crystal & symmetry & system & method & theoretical band gap E$_g$ [eV] \\
\hline
Ir2NiRu5Cu4 & Cm & - & HSE06 hybrid DFT & 0.0 \\
MnSc$_2$Mg$_2$S$_6$ & C2/m & (110) slab, thickness t = 15.7 Å & optPBE-vdW & 0.8 \\
Mn$_4$CoPt & P2$_1$/m & - & PBEsol+DMFT & 0.0 \\
GaIn$_2$P$_2$Sb & I-4m2 & (100) slab, thickness t = 10.5 Å & HISS & 1.1 \\
W2S3Te & C2/m & sheet, 1 layer & HSE06+D3(BJ) & 2.1 \\
Rb$_2$TeBr$_3$ClI$_2$ & Cm & - & DFT (PBEsol) & 1.7 \\
NiPd$_3$Si$_3$Ge & Pm & - & DFT (PBEsol) & 0.0 \\
CuGeP$_2$ & - & (110)-oriented slab, ca. 8 Å thick, in the ordered crystal's own setting, outermost P sites occupied by Sb & DFT (PBEsol) & 0.0 \\